Relaxed structures from a DFT study of the Sb vacancy at the Sb core of the 30° Shockley partial in AlSb (F-43m)

They can include metastable forms and reference structures, such as a clean host or a free molecule. Learned potentials proposed many of the starting structures, and made any amorphous part.

The defect in the dipole's cell (Al288Sb287, charge -2, net moment 1 μB), relaxed in r2SCAN:
575
Lattice="23.3494 -21.4254 1.0394 22.1577 21.4254 -0.9375 0 0 17.4789" pbc="T T T"
Sb 13.608 10.253 -0.398
Al 16.15 11.134 -0.259
Al 31.29 11.156 -0.33
Sb 18.715 6.68 -0.21
Sb 26.303 6.669 -0.176
Al 21.245 7.561 -0.174
Al 28.819 7.559 -0.236
Sb 21.226 10.237 -0.187
Sb 28.787 10.229 -0.239
Al 23.752 11.127 -0.182
Sb 16.186 13.817 -0.23
Al 18.728 14.703 -0.15
Al 26.289 14.699 -0.173
Sb 23.856 3.105 -0.09
Al 18.766 4.004 -0.137
Al 26.372 3.996 -0.116
Sb 23.766 13.802 -0.141
Sb 18.806 17.379 -0.056
Sb 26.338 17.369 -0.088
Al 23.975 0.432 0.04
Al 21.352 18.284 -0.026
Al 16.446 0.446 0.073
Sb 13.958 -0.448 0.173
Al 14.073 -3.126 0.283
Al 29.261 -3.115 0.254
Sb 31.909 -7.556 0.423
Sb 34.464 -3.902 0.418
Al 11.655 -6.789 0.505
Al 34.442 -6.608 0.526
Sb 11.635 -4.151 0.519
Sb 9.125 -7.617 0.643
Al 6.705 -3.159 0.738
Al 37.03 -3.06 0.914
Sb 7.145 -0.535 0.987
Sb 44.936 -0.463 1.185
Al 4.605 0.42 1.175
Al 42.434 0.449 1.242
Sb 37.203 -0.4 1.373
Sb 4.709 3.107 1.36
Al 9.962 -0.677 1.548
Al 7.299 3.911 1.538
Sb 7.272 6.629 1.53
Al 37.584 4.083 1.619
Sb 37.621 6.746 1.656
Al 9.795 7.549 1.71
Sb 12.359 3.082 1.842
Sb 35.075 3.26 1.811
Al 32.582 7.625 1.805
Sb 32.562 10.284 1.829
Al 12.342 11.179 1.762
Sb 14.887 6.668 1.869
Sb 30.089 6.68 1.94
Sb 17.423 10.242 1.938
Al 14.902 3.977 1.951
Al 30.152 4.005 2.005
Sb 22.513 6.668 2.019
Al 17.423 7.559 1.96
Al 25.035 7.554 2.01
Sb 25.005 10.225 2
Al 19.957 11.129 1.995
Al 27.523 11.114 1.956
Sb 19.984 13.808 2.036
Sb 27.515 13.778 1.997
Sb 32.739 -0.448 2.119
Sb 20.052 3.112 2.068
Sb 27.644 3.108 2.071
Al 22.576 3.994 2.082
Al 22.515 14.704 2.054
Sb 22.586 17.378 2.148
Al 25.121 18.289 2.13
Sb 25.285 -0.459 2.219
Al 12.346 0.395 2.194
Al 20.19 0.442 2.24
Al 27.798 0.435 2.181
Sb 17.678 -0.447 2.285
Sb 20.424 -18.295 2.402
Al 22.954 -17.403 2.373
Sb 23.007 -14.723 2.45
Al 22.982 -6.69 2.449
Sb 22.914 -4.015 2.372
Al 17.833 -3.119 2.394
Al 25.436 -3.13 2.38
Al 17.976 -13.802 2.508
Al 25.542 -13.841 2.472
Sb 25.553 -11.157 2.49
Sb 17.973 -11.131 2.53
Al 28.086 -10.267 2.539
Al 20.492 -10.247 2.485
Sb 20.461 -7.573 2.462
Sb 28.07 -7.585 2.503
Al 15.397 -6.682 2.539
Sb 15.33 -4.01 2.477
Sb 30.559 -4.007 2.481
Al 33.088 -3.072 2.534
Al 30.602 -6.685 2.583
Al 10.268 -3.092 2.609
Al 35.058 0.72 2.619
Sb 33.167 -11.174 2.692
Al 12.924 -10.266 2.668
Sb 12.899 -7.603 2.696
Sb 35.716 -7.547 2.743
Al 7.864 -6.744 2.851
Sb 7.824 -4.1 2.945
Al 38.267 -6.694 2.983
Sb 38.331 -4.014 3.074
Al 40.899 -3.138 3.175
Sb 3.188 -0.464 3.269
Al 0.681 0.448 3.294
Sb 41.168 -0.468 3.403
Al 38.668 0.403 3.508
Sb 8.558 2.847 3.672
Sb 38.813 3.105 3.752
Sb 11.082 6.645 3.923
Al 36.364 7.62 3.859
Al 10.985 3.938 3.959
Al 33.868 4.181 4.006
Sb 33.827 6.82 3.995
Al 13.604 7.567 4.031
Sb 13.615 10.264 3.973
Al 31.304 11.142 4.038
Al 28.826 7.567 4.131
Sb 28.792 10.237 4.129
Al 16.151 11.146 4.111
Sb 16.178 13.831 4.143
Sb 16.213 3.106 4.173
Sb 31.422 3.109 4.177
Al 18.751 3.989 4.231
Al 26.373 3.996 4.25
Sb 18.705 6.669 4.16
Sb 26.311 6.67 4.191
Al 21.237 7.555 4.196
Sb 21.223 10.233 4.182
Al 23.75 11.128 4.189
Sb 23.768 13.804 4.229
Al 18.72 14.708 4.222
Al 26.291 14.713 4.197
Al 31.514 0.414 4.328
Sb 23.86 3.107 4.274
Sb 18.785 17.384 4.323
Sb 26.355 17.385 4.29
Al 21.328 18.288 4.342
Sb 21.507 -0.454 4.408
Sb 29.012 -0.458 4.41
Al 16.276 0.434 4.401
Al 24.014 0.435 4.393
Sb 24.207 -18.296 4.548
Al 21.636 -3.126 4.545
Sb 13.712 -0.455 4.451
Al 19.161 -17.4 4.601
Al 26.765 -17.429 4.583
Al 21.743 -13.828 4.639
Sb 24.255 -7.583 4.643
Al 19.194 -6.686 4.647
Sb 19.125 -4.015 4.572
Sb 26.722 -4.023 4.588
Al 14.027 -3.11 4.645
Al 29.248 -3.121 4.631
Sb 19.221 -14.719 4.675
Sb 26.807 -14.737 4.652
Al 29.349 -13.843 4.722
Sb 29.364 -11.151 4.735
Sb 21.752 -11.148 4.666
Al 24.279 -10.262 4.668
Al 16.713 -10.245 4.724
Sb 16.682 -7.576 4.705
Al 26.784 -6.699 4.673
Sb 14.206 -11.15 4.818
Sb 31.914 -7.551 4.793
Sb 11.517 -3.962 4.829
Sb 34.483 -3.9 4.783
Al 31.901 -10.25 4.852
Al 11.598 -6.656 4.856
Al 34.45 -6.606 4.892
Sb 9.12 -7.621 5.012
Al 6.685 -2.998 5.149
Sb 7.061 -0.333 5.058
Al 35.116 0.719 5.234
Al 37.07 -3.093 5.262
Al 4.554 0.41 5.45
Sb 44.865 -0.455 5.552
Al 42.36 0.449 5.636
Sb 37.434 -0.466 5.719
Sb 4.689 3.111 5.717
Al 7.272 3.99 5.71
Sb 7.256 6.683 5.876
Al 37.61 4.084 5.955
Sb 37.63 6.745 6.02
Sb 35.118 3.236 6.133
Al 9.792 7.559 6.067
Al 12.342 11.183 6.132
Sb 12.377 3.061 6.206
Sb 14.89 6.667 6.243
Al 32.578 7.628 6.208
Sb 32.563 10.284 6.213
Al 14.911 3.978 6.332
Al 30.142 4.008 6.343
Sb 30.084 6.682 6.309
Al 17.425 7.558 6.331
Sb 17.422 10.24 6.305
Al 27.526 11.114 6.325
Sb 20.059 3.112 6.429
Sb 27.636 3.108 6.44
Al 22.581 3.994 6.448
Sb 22.517 6.668 6.385
Al 25.038 7.554 6.375
Sb 25.007 10.226 6.368
Al 19.956 11.126 6.364
Sb 19.98 13.803 6.402
Sb 27.513 13.78 6.367
Al 22.509 14.701 6.419
Sb 17.692 -0.451 6.549
Sb 32.955 -0.388 6.472
Sb 22.567 17.376 6.511
Al 25.091 18.295 6.479
Sb 25.257 -0.463 6.606
Al 20.203 0.439 6.556
Al 27.758 0.435 6.581
Al 22.935 -17.398 6.737
Sb 22.911 -4.017 6.745
Al 17.84 -3.121 6.739
Sb 20.403 -18.294 6.774
Sb 23 -14.717 6.817
Al 25.535 -13.83 6.828
Sb 20.461 -7.574 6.835
Al 22.981 -6.691 6.82
Sb 15.34 -4.026 6.802
Sb 30.584 -3.983 6.846
Al 25.432 -3.132 6.752
Al 12.603 0.424 6.755
Al 17.982 -13.8 6.872
Sb 17.976 -11.13 6.901
Sb 25.552 -11.147 6.856
Al 28.087 -10.257 6.907
Al 20.494 -10.248 6.855
Sb 28.079 -7.573 6.873
Al 15.406 -6.697 6.888
Al 33.119 -3.037 6.892
Al 12.928 -10.277 7.001
Sb 12.905 -7.617 6.98
Al 30.614 -6.668 6.951
Sb 33.167 -11.167 7.064
Sb 35.712 -7.543 7.116
Al 7.858 -6.736 7.209
Al 10.351 -3.256 7.161
Sb 7.839 -4.079 7.282
Al 38.26 -6.689 7.365
Sb 38.311 -4.007 7.472
Al 7.903 0.458 7.47
Al 40.874 -3.127 7.556
Sb 3.119 -0.45 7.561
Al 0.636 0.459 7.634
Sb 10.308 -0.641 7.789
Sb 41.073 -0.45 7.818
Al 38.566 0.479 7.964
Sb 8.448 3.087 7.973
Sb 38.792 3.155 8.137
Al 36.365 7.617 8.224
Al 11.029 3.909 8.321
Al 33.869 4.053 8.35
Sb 11.057 6.62 8.29
Sb 13.606 10.253 8.342
Sb 33.854 6.724 8.353
Al 13.59 7.553 8.399
Al 31.289 11.146 8.404
Sb 16.262 3.115 8.539
Sb 31.388 3.135 8.536
Sb 18.722 6.684 8.529
Al 28.819 7.554 8.503
Sb 28.786 10.224 8.499
Al 16.148 11.133 8.479
Sb 16.181 13.816 8.509
Al 31.599 0.472 8.618
Sb 23.857 3.104 8.646
Al 18.782 4.009 8.599
Al 26.372 3.995 8.621
Sb 26.302 6.667 8.562
Al 21.249 7.563 8.565
Sb 21.225 10.238 8.552
Al 23.75 11.125 8.557
Sb 23.754 13.799 8.598
Al 18.721 14.701 8.588
Al 26.273 14.695 8.564
Sb 26.298 17.366 8.649
Sb 29.087 -0.448 8.747
Sb 18.789 17.378 8.684
Al 21.329 18.286 8.711
Sb 14.081 -0.485 8.823
Sb 21.461 -0.453 8.777
Al 23.975 0.431 8.77
Al 16.536 0.453 8.764
Sb 24.191 -18.288 8.91
Al 26.741 -17.396 8.913
Sb 19.112 -4.012 8.936
Al 21.626 -3.124 8.913
Al 19.156 -17.391 8.977
Sb 19.217 -14.711 9.048
Sb 26.793 -14.715 9.017
Al 21.741 -13.823 9.01
Sb 21.754 -11.143 9.038
Al 24.281 -10.257 9.038
Sb 24.259 -7.579 9.013
Al 19.185 -6.686 9.015
Al 26.788 -6.691 9.041
Sb 26.73 -4.014 8.956
Al 14.12 -3.163 9.013
Al 29.26 -3.115 8.994
Al 29.336 -13.836 9.085
Sb 29.36 -11.146 9.107
Al 16.705 -10.251 9.093
Sb 16.671 -7.579 9.073
Sb 14.189 -11.14 9.183
Al 31.898 -10.247 9.222
Sb 31.91 -7.549 9.165
Al 11.676 -6.857 9.222
Sb 11.692 -4.23 9.21
Sb 34.467 -3.898 9.16
Al 34.444 -6.604 9.266
Sb 9.127 -7.626 9.365
Al 6.646 -3.141 9.497
Al 37.033 -3.058 9.655
Sb 6.693 -0.452 9.658
Al 4.247 0.474 9.815
Sb 44.889 -0.459 9.916
Al 42.399 0.451 9.982
Sb 37.218 -0.399 10.119
Sb 4.614 3.137 10.081
Al 7.189 3.999 10.146
Sb 7.237 6.687 10.25
Al 37.586 4.084 10.36
Sb 37.621 6.748 10.398
Al 9.787 7.548 10.441
Al 32.584 7.616 10.541
Al 12.34 11.177 10.502
Sb 12.429 3.077 10.559
Sb 35.077 3.259 10.552
Sb 14.903 6.683 10.607
Sb 32.566 10.273 10.56
Sb 10.421 -0.67 10.714
Al 14.954 4.002 10.69
Al 30.151 4.001 10.745
Sb 30.089 6.676 10.679
Al 17.437 7.569 10.7
Al 25.04 7.557 10.748
Sb 17.425 10.248 10.677
Sb 25.009 10.229 10.738
Al 19.958 11.131 10.735
Al 27.529 11.116 10.693
Sb 27.521 13.784 10.728
Sb 20.065 3.115 10.806
Sb 27.642 3.106 10.81
Al 22.585 3.998 10.821
Sb 22.519 6.672 10.758
Sb 19.977 13.808 10.776
Al 22.506 14.7 10.794
Sb 32.744 -0.446 10.86
Al 27.791 0.434 10.921
Sb 22.559 17.375 10.888
Al 25.084 18.281 10.862
Sb 25.276 -0.459 10.958
Sb 17.722 -0.45 11.004
Al 12.806 0.445 10.954
Al 20.223 0.444 10.97
Sb 20.407 -18.293 11.141
Al 22.932 -17.391 11.104
Sb 22.91 -4.014 11.111
Al 17.864 -3.123 11.127
Al 25.433 -3.13 11.12
Sb 22.996 -14.713 11.189
Al 17.977 -13.802 11.249
Al 25.528 -13.826 11.203
Sb 25.546 -11.146 11.23
Al 20.492 -10.247 11.226
Sb 20.459 -7.572 11.203
Sb 28.068 -7.578 11.245
Al 22.981 -6.69 11.189
Sb 15.368 -4.033 11.209
Sb 30.559 -4.003 11.222
Sb 17.973 -11.13 11.272
Al 28.08 -10.259 11.279
Al 15.415 -6.705 11.273
Al 30.601 -6.681 11.325
Al 10.394 -3.284 11.331
Al 33.088 -3.07 11.275
Sb 33.163 -11.175 11.432
Al 12.935 -10.294 11.401
Sb 12.921 -7.638 11.422
Al 35.066 0.719 11.361
Sb 35.715 -7.548 11.483
Al 7.875 -6.755 11.571
Sb 7.882 -4.097 11.627
Al 38.266 -6.694 11.725
Al 8.153 0.457 11.714
Sb 38.331 -4.014 11.817
Al 40.897 -3.136 11.921
Sb 3.057 -0.464 12.001
Al 0.58 0.457 12.051
Sb 41.179 -0.468 12.167
Al 38.678 0.403 12.262
Sb 8.502 3.078 12.323
Sb 38.813 3.107 12.497
Al 36.365 7.621 12.604
Al 11.078 3.908 12.687
Al 33.868 4.181 12.746
Sb 11.07 6.619 12.655
Sb 33.827 6.82 12.736
Sb 13.609 10.255 12.712
Al 13.601 7.556 12.768
Al 31.308 11.131 12.768
Sb 16.247 3.115 12.915
Sb 31.422 3.11 12.917
Sb 18.717 6.678 12.9
Sb 26.311 6.669 12.931
Al 21.246 7.561 12.936
Al 28.826 7.566 12.869
Sb 21.227 10.237 12.921
Sb 28.793 10.235 12.866
Al 16.148 11.142 12.851
Al 23.753 11.127 12.927
Sb 16.177 13.827 12.885
Al 26.29 14.696 12.932
Sb 23.86 3.107 13.017
Al 18.776 4.002 12.972
Al 26.373 3.995 12.99
Sb 23.766 13.803 12.965
Al 18.719 14.706 12.966
Sb 26.341 17.371 13.011
Sb 29.009 -0.457 13.15
Al 24.009 0.435 13.139
Al 31.513 0.414 13.067
Sb 18.786 17.384 13.069
Al 21.329 18.289 13.094
Sb 13.902 -0.47 13.237
Sb 21.5 -0.452 13.162
Al 16.409 0.447 13.16
Sb 24.171 -18.289 13.287
Al 19.161 -17.398 13.348
Al 26.714 -17.392 13.31
Sb 19.127 -4.012 13.321
Sb 26.719 -4.023 13.33
Al 21.638 -3.124 13.289
Sb 19.22 -14.717 13.42
Sb 26.785 -14.712 13.394
Al 21.742 -13.826 13.387
Sb 21.75 -11.146 13.411
Al 24.278 -10.261 13.415
Sb 24.252 -7.583 13.386
Al 19.194 -6.685 13.391
Al 26.782 -6.699 13.417
Al 14.09 -3.141 13.382
Al 29.245 -3.12 13.371
Al 29.328 -13.831 13.466
Sb 29.359 -11.143 13.478
Al 16.713 -10.245 13.469
Sb 16.681 -7.576 13.456
Sb 31.913 -7.551 13.533
Sb 34.483 -3.9 13.524
Sb 14.205 -11.148 13.57
Al 31.899 -10.249 13.592
Al 11.633 -6.712 13.589
Al 34.449 -6.607 13.633
Sb 11.599 -4.035 13.578
Sb 9.135 -7.635 13.732
Al 6.708 -3.161 13.858
Sb 6.919 -0.481 13.902
Al 37.07 -3.093 14.005
Al 35.118 0.72 13.978
Al 4.429 0.445 14.131
Sb 44.888 -0.458 14.357
Al 42.377 0.446 14.411
Sb 4.649 3.12 14.433
Sb 37.435 -0.467 14.466
Al 7.213 3.984 14.522
Sb 7.251 6.675 14.608
Al 37.61 4.086 14.7
Sb 37.629 6.748 14.767
Al 9.794 7.548 14.807
Sb 35.118 3.238 14.875
Al 32.577 7.634 14.948
Al 12.34 11.178 14.872
Sb 12.398 3.058 14.951
Sb 14.895 6.673 14.981
Sb 30.084 6.685 15.05
Sb 17.426 10.245 15.044
Sb 32.56 10.291 14.955
Al 14.928 3.987 15.066
Al 30.142 4.01 15.083
Sb 22.518 6.669 15.127
Al 17.43 7.563 15.069
Al 25.039 7.554 15.115
Sb 25.008 10.225 15.107
Al 19.961 11.131 15.104
Al 27.527 11.111 15.064
Sb 19.991 13.809 15.142
Sb 27.519 13.777 15.103
Sb 32.955 -0.388 15.211
Sb 20.06 3.113 15.178
Sb 27.636 3.109 15.181
Al 22.582 3.995 15.192
Al 22.522 14.707 15.162
Sb 22.596 17.384 15.25
Al 25.133 18.296 15.23
Al 20.206 0.441 15.326
Al 27.756 0.436 15.322
Sb 25.254 -0.461 15.351
Sb 17.695 -0.447 15.357
Al 12.671 0.42 15.45
Sb 20.406 -18.295 15.522
Al 22.938 -17.4 15.496
Sb 22.909 -4.016 15.491
Al 17.845 -3.118 15.494
Al 25.43 -3.131 15.495
Sb 23 -14.72 15.567
Al 17.981 -13.798 15.618
Al 25.535 -13.834 15.591
Sb 25.553 -11.15 15.604
Sb 17.974 -11.127 15.647
Al 20.492 -10.246 15.6
Sb 20.458 -7.572 15.58
Sb 28.079 -7.578 15.616
Al 15.404 -6.69 15.641
Al 22.979 -6.69 15.565
Sb 15.344 -4.018 15.577
Sb 30.583 -3.985 15.585
Al 33.117 -3.038 15.631
Al 28.088 -10.264 15.659
Al 30.613 -6.669 15.691
Sb 33.165 -11.176 15.799
Al 12.925 -10.267 15.755
Sb 12.902 -7.605 15.755
Al 10.381 -3.256 15.849
Sb 35.712 -7.547 15.856
Al 7.877 -6.775 15.938
Sb 7.886 -4.132 16.011
Al 38.26 -6.691 16.106
Sb 38.313 -4.009 16.213
Al 8.026 0.439 16.162
Al 40.878 -3.129 16.303
Sb 10.395 -0.649 16.273
Sb 3.293 -0.458 16.393
Al 0.756 0.438 16.42
Sb 41.075 -0.453 16.576
Al 38.568 0.479 16.711
Sb 8.458 3.07 16.721
Sb 38.796 3.154 16.879
Sb 11.057 6.623 17.026
Al 36.361 7.624 16.968
Al 11.033 3.913 17.065
Al 33.867 4.059 17.09
Sb 33.851 6.731 17.095
Al 13.59 7.553 17.138
Sb 16.24 3.112 17.287
Sb 31.388 3.136 17.275
Al 31.599 0.473 17.356
Sb 21.461 -0.452 17.538
Sb 29.088 -0.448 17.485
Sb 24.221 -18.301 17.658
Al 19.161 -17.393 17.724
Al 26.773 -17.426 17.698
Sb 19.108 -4.009 17.691
Sb 26.732 -4.015 17.696
Al 21.622 -3.124 17.66
Sb 19.219 -14.713 17.79
Sb 26.811 -14.739 17.768
Al 21.742 -13.825 17.757
Sb 21.755 -11.146 17.78
Al 24.282 -10.26 17.784
Al 16.701 -10.243 17.839
Sb 16.664 -7.571 17.826
Sb 24.26 -7.581 17.754
Al 19.18 -6.682 17.761
Al 26.789 -6.692 17.782
Al 29.358 -13.87 17.854
Sb 29.368 -11.171 17.852
Sb 14.184 -11.131 17.935
Al 31.899 -10.255 17.962
